formula & space group & method & result \\
\hline
Hf$_4$AuGa & I422, #97 & GGA-PBEsol & ρλ perpendicular to the c-axis 17.13 10⁻¹⁶ Ω m²; ρ$_{0λ}$ along c 7.678 10⁻¹⁶ Ω m²; Poisson's ratio (Voigt–Reuss–Hill average) 0.389; longitudinal sound speed in the polycrystalline material 3.587 km s⁻¹; transverse elastic wave velocity in the polycrystal 1.527 km s⁻¹; Debye temperature Θ$_D$ from the average sound velocity 190.6 K \\
La$_2$GaSn$_2$Ge & P$\bar{6}$m2, #187 & GGA-PBEsol & ρλ perpendicular to the c-axis 16.87 10⁻¹⁶ Ω m²; ρ$_{0λ}$ along c 22.64 10⁻¹⁶ Ω m²; Poisson's ratio (Voigt–Reuss–Hill average) 0.373 \\
SrRhZn & P$\bar{6}$m2, #187 & r²SCAN & ρλ perpendicular to the c-axis 13.92 10⁻¹⁶ Ω m²; ρ$_{0λ}$ along c 37.60 10⁻¹⁶ Ω m² \\
HfZrIn & I4mm, #107 & r²SCAN & ρλ perpendicular to the c-axis 8.779 10⁻¹⁶ Ω m²; ρ$_{0λ}$ along c 18.38 10⁻¹⁶ Ω m² \\